Calculated properties

formula & space group & case & method & remark & result \\
\hline
the aqueous cleavage of the Si-N bond of Si(NH2)(OH)2-NHSiH3 (a cluster model of silicon nitride) by HF with HCl & - & 3 further explicit waters, etchant at 1 mol/L, its parts already together, associative path & ωB97M-V/C-PCM//B3LYP-D4 & this method missed its lab check; probably overstates the barrier, as another protonated group would leave first; rough, as its top isn't a saddle; ωB97M-V's Si-N barriers are far below those from measured etch rates & Gibbs energy barrier at 25 °C (largest rise from the reactants or any minimum reached first) 21.8 kJ/mol; log10 of the Eyring rate per bond in s⁻¹ (25 °C, 1 mol/L of preassociated etchant) 9.0 \\
HfZrO$_4$ (hafnium zirconium oxide) & No. 7 & lanthanum–strontium complex (La$_\text{Zr}$–Sr$_\text{Hf}$), alloy with ordered site occupancies, energetically preferred defect structure taken separately for each charge & r²SCAN & the pair may not be bound; not checked against measurements & lowest principal value of the elastic dipole (positive if it expands the crystal) (charge -3, Fermi level at the valence band top) 30.0 eV; middle principal value of the elastic dipole (positive if it expands the crystal) (charge -3, Fermi level at the valence band top) 39.8 eV; highest principal value of the elastic dipole (positive if it expands the crystal) (charge -3, Fermi level at the valence band top) 53.4 eV \\
reaction Sc(CH3NC(CH3)NCH2)Cp2* → ScCp2* + CH3NC(CH3)NCH2* on Sc/Si-terminated ScSi(010) (axes c < a < b) & - & - & harmonic transition-state theory on rev-vdW-DF2 & this method missed its lab check on barriers; an adsorbate's ring lies on the surface, and has nearly left its metal; only an estimate, as no saddle converged & log10 of the forward rate constant in s⁻¹ (200 °C) 1.9; log10 of the forward rate constant in s⁻¹ (300 °C) 3.8; log10 of the forward rate constant in s⁻¹ (400 °C) 5.1 \\
NH$_3$* + Br* → NH$_2$* + HBr* on W(110) & - & - & harmonic transition-state theory on RPBE//rev-vdW-DF2 & a lower path, on which other bonds change too, may exist & log10 of the forward rate constant in s⁻¹ (200 °C, per site at unit coverages) -7.0; log10 of the forward rate constant in s⁻¹ (300 °C, per site at unit coverages) -3.7; log10 of the forward rate constant in s⁻¹ (400 °C, per site at unit coverages) -1.3; log10 of the backward rate constant in s⁻¹ (300 °C, per site at unit coverages) 9.3 \\
α-cristobalite SiO$_2$(101) slab bearing 4.9 single silanols (≡Si-OH) per square nanometer of surface & - & band of the twist of CH2 bonded to two C (mixed with the wag of CH2 bonded to two C; the higher in wavenumber of 2 such; one mode per cell) at the reacting site after the step Ru(chd)(CO)3 → Ru(chd)(CO)2* + CO (chd = 1,3-cyclohexadiene), 1.6 nm² supercell & GGA-PBEsol & not checked against measurements; the product may have lower forms & infrared intensity (per cell, field normal to the surface) 0.7 km/mol \\
bare (111)-oriented iridium surface & - & surface Ir atom (bonded to 9 Ir, and to C and 2 Co of the adsorbate; level with the adsorbate-free surface's top heavy atom) beside reacted dicobalt hexacarbonyl tert-butylacetylene (split into C10H9Co2O4 (on Ir), 2 × CO (on Ir) and H (on Ir)), surface coverage 0.63 nm⁻² & PBEsol ΔSCF on r2SCAN+rVV10 geometries & its lab check passed, but had no case like this; other products may be lower & core-level Ir 4f7/2 binding energy (from the Fermi level, calibrated to one measured line) 60.83 eV; core-level Ir 4f7/2 binding-energy shift (relative to the substrate's own line) 0.02 eV \\
gaseous WF6(PMe3) & - & name: hexafluoro(trimethylphosphine)tungsten & G0W0@ωB97X-D3(BJ)//ωB97X-D3(BJ) & not checked against measurements & binding energy of occupied level 13 (counted from the highest, with levels of like energy grouped) 15.5 eV; binding energy of occupied level 14 (counted from the highest, with levels of like energy grouped) 16.0 eV; binding energy of occupied level 15 (counted from the highest, with levels of like energy grouped) 16.2 eV; binding energy of occupied level 16 (counted from the highest, with levels of like energy grouped) 16.9 eV; binding energy of occupied level 17 (counted from the highest, with levels of like energy grouped) 17.0 eV; binding energy of occupied level 18 (counted from the highest, with levels of like energy grouped) 17.2 eV \\
SiH3CH3 adsorbed on Si-terminated CoSi2(111) precovered with 16.1 Si per nm² & - & 1.12 nm² cell & rev-vdW-DF2 & - & C-H bond length within the adsorbate 1.10 Å; C-Si bond length within the adsorbate 1.88 Å; longest Si-H bond length within the adsorbate 1.50 Å \\
a-InGaZnO (In:Ga:Zn = 1:1:4) & - & Zn atom (bonded to 4 O; 2.33 Å from the defect) at an O vacancy with one H 3.6 Å away (charge -1; as H on metal; the missing O was bonded to 2 In and 2 Zn; the metals nearest to the vacant site are In at 1.8 Å, In at 2.1 Å, Zn at 2.3 Å, Zn at 2.4 Å and In at 3.5 Å) & LAK on r2SCAN geometries & such values missed their lab check; a learned potential made the glass; it may ionize in a larger cell; metals trap two of the electrons, and in HSE06 such forms are almost never as stable as charge +1 & quadrupole coupling C_Q of ⁶⁷Zn 50.2 MHz \\
BAs (F-43m) with Sn on 1.56% of the B sites (5.7×10²⁰ cm⁻³) & - & periodic array of neutral dopants, at the undoped r2SCAN lattice & r²SCAN & the same calculation in HSE06 missed its lab check & change from spin-orbit coupling in the optical effective mass (undoped host with as many electrons in rigid bands) 0.0 % \\
a-InGaZnO$_4$ (low density, 5.53 g/cc) & - & O atom (bonded to 1 In, 1 Ga and 2 Zn; 3.12 Å from the defect) at two interstitial H from a split H2 (charge 0; as one H on metal and a hydroxyl; the metals nearest to either H are Zn at 1.6 Å, Ga at 2.4 Å, Zn at 2.5 Å, Ga at 2.6 Å and Zn at 2.7 Å) & r²SCAN & such values missed their lab check; a learned potential made the glass & quadrupole coupling C_Q of ¹⁷O -4.50 MHz; field-gradient asymmetry η 0.50 \\
RuAl & Pm-3m & Cd on Ru's site, rich limits set by the pure elements or spontaneous vacancies, ignoring other compounds & PBEsol on r2SCAN geometries & not checked against measurements & solution energy (Ru-rich, Cd from bulk Cd) 0.97 eV; solution energy (Al-rich, Cd from bulk Cd) -0.29 eV \\